Calculated properties

With r2SCAN+U+rVV10, we obtain for Ni2Mn3O8 (C2/m) a bulk modulus of 161 GPa.
Calculations on a neutral vacancy on the tellurium sublattice in K3Ag4Te4 (Pbam, No. 55) (tellurium chemical potential at its upper limit) with r2SCAN+rVV10 yield a defect formation energy of 1.1 eV.
Calculations on the (0 1 0) NbTe5 surface (Cmcm, No. 63) with r2SCAN+D4 yield a work function of 4.4 eV.
Calculations on a neutral vacancy on the strontium sublattice in Sr2Ag6In (P-3m1, No. 164) with DFT-PBEsol yield a change of the net moment by a vacancy of 0.00 μB.